Calculated properties

## trigonal AlAs2Ga3Sb2 (space group P3m1)
DFT (LDA) results
DOS near EF (about ±0.4 eV): 0.047 states/eV per atom

## hexagonal GePd4Si (space group P-6), Zn_Ge center (site 3 of 3), 1 out of 6
DFT (PBEsol) results
DOS near EF (about ±0.4 eV): 0.288 states/eV per atom

## cubic NiTi3 (space group Pm-3m)
DFT (PBEsol) results
DOS near EF (about ±0.4 eV): 1.577 states/eV per atom

## MoVS3Te (space group P3m1)
revTPSS results
DOS near EF (about ±0.4 eV): 0.395 states/eV per atom
near-EF spin polarization: -29.79 %
largest on-site spin moment: 0.684 μ_B

## Ba4SrAl9 (space group R3m)
DFT (PBE) results
DOS near EF (about ±0.4 eV): 0.495 states/eV per atom
ΔE_mix vs. R-3m Sr5Al9 and R-3m Ba5Al9: -3.627 meV per atom

## germanium (Ge), As_Ge center, 1 out of 32
MS2 results
DOS near EF (about ±0.4 eV): 0.191 states/eV per atom

## rhombohedral tantalum disulfide (TaS2) (space group R-3m), As_S center (site 1 of 2), 1 out of 16
DFT (LDA) results
DOS near EF (about ±0.4 eV): 0.449 states/eV per atom

## CuPt-ordered InGaSb2 (space group R3m)
DFT (PBEsol) results
DOS near EF (about ±0.4 eV): 0.045 states/eV per atom

## TaSe2 (space group P63/mmc), Bi substituting for Se, 1 in 16
PBE+D3(BJ) results
DOS near EF (about ±0.4 eV): 0.626 states/eV per atom

## hexagonal GeNi3Pd3Si2 (space group P-6), In_Si center (next to 6 Ni and 3 Pd), 25% In doping
DFT (r2SCAN) results
DOS near EF (about ±0.4 eV): 0.350 states/eV per atom

## C54 titanium disilicide (space group Fddd), +2.4% biaxial strain in the (001) plane
DFT (LDA) results
DOS near EF (about ±0.4 eV): 0.369 states/eV per atom

## NbC (space group I4/mmm), N substituting for C, under +1.6% of biaxial strain in the (001) plane, 1 in 16
DFT (PBEsol) results
DOS near EF (about ±0.4 eV): 0.366 states/eV per atom